DFT results

Crystal  System  Theory  Remark  Result
germanium dangling bond back-bonded to three O atoms with an Br atom added, near the interface of GeO2 on germanium(001)  within non-crystalline GeO2, 3.6 Å from interface no. 2  HISS  one site in one model; a nearby site is lower; a lower state of another sort isn't counted; the site was built around H, so may be tight; a lower structure may be missing; not checked against measurements  energy required to remove the Br atom to a free neutral atom at fixed defect charge 0 2.78 eV; energy gained on binding a free bromine atom when the Fermi level lies at germanium mid-gap 2.78 eV
Ga dangling bond with N_3 back-bonding and an added Br, near the SiO2/GaN interface on the polar faces  distance from interface 1 0.7 Å, within GaN, (0001) Ga-face in contact with SiO2  HISS  one site in one model; the site was built around H, so may be tight; a lower structure may be missing; the passivant doesn't stay bonded at the defect; the defect moves or rebonds away from this site; not checked against measurements  energy required to remove the Br atom to a free neutral atom at fixed defect charge 0 3.04 eV; energy required to remove the Br atom to a free neutral atom at fixed defect charge -1 3.33 eV; energy released on binding a free Br atom with the Fermi level in the middle of the GaN band gap 1.58 eV; Eb vs. free Br atom (EF = Ec of GaN, > 0 if bound) 3.04 eV